Simulation summary

Calculations on an O atom (bonded to 4 Zn; 2.59 Å from the defect) at an O vacancy (charge 0; the missing O was bonded to 4 Zn; nearest metals Zn at 1.3 Å, Zn at 1.7 Å, Zn at 1.8 Å, Zn at 2.9 Å and Zn at 3.5 Å) in amorphous gallium zinc oxide with an atomic Ga:Zn ratio of 1:5 with r2SCAN (remark: not checked against measurements; a learned potential made the glass; with the core hole its sign may differ) yield an initial-state O 1s core-level shift (CLS) from the mean O binding energy in the defect-free film of -0.19 eV and a change in the atom's initial-state O 1s binding energy on introducing the defect of -0.32 eV.
With r2SCAN, we obtain for an O atom (bonded to 1 Ga and 3 Zn; 3.52 Å from the defect) at interstitial H (charge -1; as a hydroxyl; nearest metals Zn at 2.5 Å, Ga at 2.5 Å, Zn at 2.5 Å, Ga at 2.7 Å and Zn at 3.0 Å) in amorphous In-Ga-Zn oxide (In:Ga:Zn = 1:3:6) (remark: not checked against measurements; a learned potential made the glass; metals trap two of the electrons, and in HSE06 such forms are almost never as stable as charge +1; includes a lasting rearrangement of the glass; without the cell's charged background, about 0.2 eV higher per unit of positive charge; with the core hole its sign may differ) an initial-state O 1s core-level shift (CLS) from the mean O binding energy in the defect-free film of -0.35 eV and a change in the atom's initial-state O 1s binding energy on introducing the defect of -0.35 eV.
With r2SCAN, we obtain for an O atom (bonded to 1 In and 3 Zn; 2.46 Å from the defect) at an O vacancy (charge +2; the missing O was bonded to 4 Zn; nearest metals Zn at 2.0 Å, Zn at 2.4 Å, Zn at 2.8 Å, Zn at 2.8 Å and Zn at 3.1 Å) in amorphous In-Zn oxide (In:Zn = 1:2) (remark: not checked against measurements; a learned potential made the glass; includes a lasting rearrangement of the glass; without the cell's charged background, about 0.2 eV higher per unit of positive charge; with the core hole its sign may differ) an initial-state O 1s core-level shift (CLS) from the mean O binding energy in the defect-free film of 0.08 eV and a change in the atom's initial-state O 1s binding energy on introducing the defect of 0.45 eV.
Calculations on an O atom (of a hydroxyl; neighbours Zn at 2.03 Å (which has 4 O), In at 2.08 Å (5 O); H at 0.973 Å; 0.97 Å from the defect) at an O vacancy holding two H (charge +2; as one H on metal and a hydroxyl; the missing O was bonded to 2 In and 1 Zn; nearest metals In at 1.8 Å, Zn at 2.5 Å, Zn at 2.7 Å, In at 2.8 Å and Zn at 3.2 Å) in amorphous In-Ga-Zn oxide (In:Ga:Zn = 2:1:2) with r2SCAN (remark: not checked against measurements; a learned potential made the glass; the structure isn't a minimum in HSE06; includes a lasting rearrangement of the glass; without the cell's charged background, about 0.2 eV higher per unit of positive charge; with the core hole its sign may differ) yield an initial-state O 1s core-level shift (CLS) from the mean O binding energy in the defect-free film of 0.73 eV and a change in the atom's initial-state O 1s binding energy on introducing the defect of 1.23 eV.
With r2SCAN, we obtain for an O atom (bonded to 2 Ga and 1 Zn; 4.00 Å from the defect) at interstitial H (charge +1; as a hydroxyl; nearest metals Ga at 2.4 Å, Zn at 2.7 Å, Ga at 2.8 Å, Zn at 2.8 Å and Ga at 3.4 Å) in amorphous Ga-Zn oxide (Ga:Zn = 1:1) (remark: not checked against measurements; a learned potential made the glass; without the cell's charged background, about 0.2 eV higher per unit of positive charge; with the core hole its sign may differ) an initial-state O 1s core-level shift (CLS) from the mean O binding energy in the defect-free film of 0.18 eV and a change in the atom's initial-state O 1s binding energy on introducing the defect of -0.03 eV.
With r2SCAN, we obtain for an O atom (bonded to 4 In; 3.17 Å from the defect) at an O vacancy (charge 0; the missing O was bonded to 3 In; nearest metals In at 1.6 Å, In at 2.0 Å, In at 2.1 Å, Zn at 3.6 Å and Zn at 3.6 Å) in amorphous indium zinc oxide with an atomic In:Zn ratio of 2:1 (remark: not checked against measurements; a learned potential made the glass; with the core hole its sign may differ) an initial-state O 1s core-level shift (CLS) from the mean O binding energy in the defect-free film of 0.14 eV and a change in the atom's initial-state O 1s binding energy on introducing the defect of -0.11 eV.
Calculations on an O atom (bonded to 3 In and 1 Ga; 3.19 Å from the defect) at an O vacancy (charge 0; the missing O was bonded to 4 In; nearest metals In at 1.8 Å, In at 2.0 Å, In at 2.4 Å, In at 2.6 Å and In at 3.3 Å) in amorphous In-Ga oxide (In:Ga = 3:1) with r2SCAN (remark: not checked against measurements; a learned potential made the glass; it may ionize in a larger cell; with the core hole its sign may differ) yield an initial-state O 1s core-level shift (CLS) from the mean O binding energy in the defect-free film of 0.07 eV and a change in the atom's initial-state O 1s binding energy on introducing the defect of 0.04 eV.
With r2SCAN, we obtain for an O atom (bonded to 1 In, 1 Ga and 2 Zn; 2.81 Å from the defect) at an O vacancy with one H 3.1 Å away (charge -1; as H on metal; the missing O was bonded to 1 Ga and 2 Zn; the metals nearest to the vacant site are Zn at 1.6 Å, Ga at 1.6 Å, Zn at 2.2 Å, Zn at 2.6 Å and In at 3.3 Å) in amorphous mixed oxide of indium, gallium and zinc in the atomic proportions 2:1:1 (remark: not checked against measurements; a learned potential made the glass; the structure isn't a minimum in HSE06; it may ionize in a larger cell; metals trap two of the electrons, and in HSE06 such forms are almost never as stable as charge +1; without the cell's charged background, about 0.2 eV higher per unit of positive charge; with the core hole its sign may differ) an initial-state O 1s core-level shift (CLS) from the mean O binding energy in the defect-free film of -0.31 eV and a change in the atom's initial-state O 1s binding energy on introducing the defect of -0.22 eV.
Calculations on an O atom (bonded to 1 In and 3 Zn; 2.62 Å from the defect) at an O vacancy with one H 2.1 Å away (charge -1; as H on metal; the missing O was bonded to 2 Ga and 1 Zn; the metals nearest to the vacant site are Ga at 1.4 Å, Ga at 1.4 Å, Zn at 2.1 Å, In at 3.1 Å and Zn at 3.1 Å) in amorphous mixed oxide of indium, gallium and zinc in the atomic proportions 1:1:2 with r2SCAN (remark: not checked against measurements; a learned potential made the glass; metals trap two of the electrons, and in HSE06 such forms are almost never as stable as charge +1; without the cell's charged background, about 0.2 eV higher per unit of positive charge; with the core hole its sign may differ) yield an initial-state O 1s core-level shift (CLS) from the mean O binding energy in the defect-free film of -0.64 eV and a change in the atom's initial-state O 1s binding energy on introducing the defect of -0.29 eV.
With r2SCAN, we obtain for an O atom (bonded to 2 In and 2 Zn; to 1 In and 2 Zn without the defect; 3.68 Å from the defect) at an O vacancy (charge +2; the missing O was bonded to 4 Zn; nearest metals Zn at 1.5 Å, Zn at 1.9 Å, Zn at 2.8 Å, Zn at 2.9 Å and Zn at 3.0 Å) in amorphous indium zinc oxide with an atomic In:Zn ratio of 1:3 (remark: not checked against measurements; a learned potential made the glass; includes a lasting rearrangement of the glass; without the cell's charged background, about 0.2 eV higher per unit of positive charge; with the core hole its sign may differ) an initial-state O 1s core-level shift (CLS) from the mean O binding energy in the defect-free film of -0.17 eV and a change in the atom's initial-state O 1s binding energy on introducing the defect of 0.17 eV.
Calculations on an O atom (bonded to 1 Ga and 3 Zn; 2.78 Å from the defect) at interstitial H (charge -1; as a hydroxyl; nearest metals Zn at 2.5 Å, Zn at 2.7 Å, Zn at 2.8 Å, Zn at 2.8 Å and Ga at 3.0 Å) in amorphous mixed oxide of indium, gallium and zinc in the atomic proportions 1:1:4 with r2SCAN (remark: not checked against measurements; a learned potential made the glass; metals trap two of the electrons, and in HSE06 such forms are almost never as stable as charge +1; without the cell's charged background, about 0.2 eV higher per unit of positive charge; with the core hole its sign may differ) yield an initial-state O 1s core-level shift (CLS) from the mean O binding energy in the defect-free film of 0.08 eV and a change in the atom's initial-state O 1s binding energy on introducing the defect of 0.22 eV.
Calculations on an O atom (bonded to 2 In and 1 Ga; 2.60 Å from the defect) at interstitial H (charge -1; as H on metal; nearest metals In at 1.8 Å, In at 2.1 Å, In at 3.1 Å, Ga at 3.3 Å and Ga at 3.3 Å) in amorphous indium gallium oxide with an atomic In:Ga ratio of 1:1 with r2SCAN (remark: not checked against measurements; a learned potential made the glass; usually not the lowest form at this charge; includes a lasting rearrangement of the glass; without the cell's charged background, about 0.2 eV higher per unit of positive charge; with the core hole its sign may differ) yield an initial-state O 1s core-level shift (CLS) from the mean O binding energy in the defect-free film of -0.45 eV and a change in the atom's initial-state O 1s binding energy on introducing the defect of -0.02 eV.